Calculated properties

## rock salt zinc(II) oxide
SevenNet-l3i5 (machine-learned potential) results
Γ-point frequency of the computational cell's topmost phonon branch: 464.4 cm^-1

## Ta2Nb3C5 in R-3m
PET-MAD-S 1.6 (machine-learned potential) results
elastic stiffness constant C44: 184.4 GPa
ν_VRH: 0.273
isotropic aggregate VP: 6.263 km s⁻¹
transverse sound velocity vt of the polycrystalline aggregate: 3.502 km s⁻¹
Debye characteristic temperature from elastic data: 517.8 K